First-principles data

Formula, Space group, Theory, Result
KCeAgTe4, Pmmn, r²SCAN+rVV10, volume 30.6 Å³/atom
ordered Ca2Mg0.5Zn0.5, No. 216, r²SCAN, bulk modulus 25 GPa
GdNaCs2I6, No. 225, r²SCAN+rVV10, "band centre from the valence band top (filled shells, I 5p) -1.19 eV"
Ti4C2AsTe, No. 187, r²SCAN, permittivity at 633 nm (ε1) 3.5; permittivity at 633 nm (ε2) 16
Co3Yb, No. 166, r²SCAN, mean Bader charge (Yb) 1.29 e; mean Bader charge (Co) -0.43 e
Zn10Rh18NiB8, No. 127, r²SCAN, magnetisation 0.047 T; spin polarisation at Fermi level -5 %
Ga2SbTe4, No. 126, r²SCAN+rVV10 shifted to the HSE06 gap, calculated onset above band gap 0.27 eV; onset of direct absorption at 10 per μm 2.02 eV; direct absorption at 589 nm 13 per μm; efficiency of an ideal solar cell 0.5 μm thick by direct absorption 24.7 %
Pd12VCa3, No. 123, r²SCAN, "electrons per atom (filled shells, V 3d) 3.6; band centre from the Fermi level (filled shells, V 3d) -2.04 eV; electrons per atom (filled shells, Pd 4d) 9.5; band centre from the Fermi level (filled shells, Pd 4d) -2.45 eV"